Calculated properties

With r²SCAN, we obtain for trigonal K3NaZn2F8 (P-3m1, trigonal) a formation energy of -2.79 eV/atom. Calculations on monoclinic Sc4FeTe (C2/c, monoclinic) with r²SCAN yield a formation energy of -0.43 eV/atom. Calculations on monoclinic Rb2ZrCl2F4 (C2/m, monoclinic) with r²SCAN yield a formation energy of -3.20 eV/atom. With r2SCAN+rVV10, we obtain for monoclinic LiTl3S2 (C2/m, monoclinic) a formation energy of -0.66 eV/atom. With r²SCAN, we obtain for tetragonal Cr2FeNi9 (P4/mmm, tetragonal) a formation energy of -0.03 eV/atom. With r²SCAN, we obtain for Rh5Pt (P4/mmm) a formation energy of -0.01 eV/atom. With r²SCAN, we obtain for YSc2RhPd2Sn3 (Amm2) a formation energy of -0.93 eV/atom. Calculations on triclinic Sb2XeF14 (P-1, triclinic) with r2SCAN+rVV10 yield a formation energy of -1.96 eV/atom.